formula & symmetry & method & result \\
\hline
strontium diselenite (SrSe₂O₅) & P1̄, #2 & HSE & calculated band gap 4.74 eV \\
V₃Mo₆Cr₂ & C2/m, #12 & r²SCAN & states at the Fermi level 0.58 per eV per atom \\
actinium sesquioxide (Ac₂O₃) & P3̄m1, #164 & HSE & calculated band gap 4.94 eV \\
Ca2GaIrO6 & P21/c & r²SCAN & electrons per atom (filled shells, Ga 4s) 0.5; band centre from the valence band top (filled shells, Ga 4s) -7.64 eV; electrons per atom (filled shells, Ga 4p) 0.7; band centre from the valence band top (filled shells, Ga 4p) -5.43 eV; electrons per atom (filled shells, Ir 5d) 6.4; band centre from the valence band top (filled shells, Ir 5d) -4.50 eV \\
P₂H & C2/m, #12 & HSE & calculated band gap 2.33 eV \\
ScHfRu2 & Fm-3m & r²SCAN & reflectance (450 nm) 43 %; reflectance (550 nm) 47 %; reflectance (633 nm) 49 %; reflectance (650 nm) 49 % \\
NaBaTiNbO₆ & F4̄3m, #216 & r²SCAN & mean Bader basin volume (Na) 8.9 Å³; mean Bader basin volume (Ba) 20.1 Å³; mean Bader basin volume (Ti) 6.9 Å³; mean Bader basin volume (Nb) 8.8 Å³; mean Bader basin volume (O) 13.4 Å³ \\
barium trisulfide (BaS₃) & P2₁2₁2, #18 & r2SCAN+rVV10 & distance to the next valence band 0.00 eV \\
TlNpSn2I8 & P2/m & r2SCAN+U & site moments (Np) 3.87 μB \\
SrAu2Sn2 & I4/mmm & r²SCAN & unscreened plasma energy of free electrons 6.15 eV; least unscreened plasma energy over polarisations 4.76 eV; lowest plasmon 11.94 eV; plasmonic quality −ε1/ε2 at 633 nm 1.3; sunlight absorbed by an opaque piece 33 %; daylight through a 10 nm film 49 % \\
SrPdBi3 & Pmn21 & r2SCAN+rVV10 & nearest neighbours (Pd–Bi) 2.72 Å; nearest neighbours (Sr–Pd) 3.27 Å \\
YAlSn & Cmcm, #63 & r²SCAN & states at the Fermi level per eV per atom of its element (Y 4d) 0.42; states at the Fermi level per eV per atom of its element (Al 3p) 0.11; states at the Fermi level per eV per atom of its element (Sn 5s) 0.014; states at the Fermi level per eV per atom of its element (Sn 5p) 0.31 \\
HfSnS₄ & C2/m, #12 & r2SCAN+rVV10 & bulk over shear modulus 1.61; longitudinal sound speed 3.56 km/s; transverse sound speed 2.07 km/s; mean sound speed 2.30 km/s; Debye temperature 241 K; minimum lattice thermal conductivity 0.53 W/(m K) \\
LiScP2S6 & P-31c & r2SCAN+rVV10 shifted to the HSE06 gap & refractive index at 589 nm (across c) 2.61; refractive index at 589 nm (along c) 2.32 \\
Co₂TaAl & P4/mmm, #123 & r²SCAN & plasma frequency 4.06 eV; rms Fermi velocity 4.95 ×10⁵ m/s; resistivity times mean free path 16.4 ×10⁻¹⁶ Ω m²; lowest plasma frequency 3.89 eV; highest plasma frequency 4.14 eV; resistivity times mean free path along best axis 14.9 ×10⁻¹⁶ Ω m² \\
CsK₂Au₃P₂ & R3̄m, #166 & r2SCAN+rVV10 & electrons per atom (filled shells, P 3p) 4.3; band centre from the valence band top (filled shells, P 3p) -2.12 eV \\